calcium cobalt silicide CaCo₂Si₂ in I4/mmm by DFT (LDA) => volume 14.2 Å³/atom
NaGeNO in Pmmn by hybrid DFT (HSE06) => calculated smallest direct gap 2.771 eV, shear modulus (Hill average) 97.20 GPa, Young's modulus (Hill average) 233.8 GPa, Poisson's ratio (Hill average) 0.203, longitudinal speed of sound in a polycrystal 7.129 km/s, transverse speed of sound in a polycrystal 4.353 km/s
ScPo in P6₃/mmc by optB88-vdW => density of states within about 0.2 eV of the Fermi level 0.967 states/eV per atom
Ca₃Cd₂Se₄Te in Cm by r2SCAN+D3(BJ) (remark: doubtful: it includes the strain energy of another functional's geometry) => formation energy -1.57 eV/atom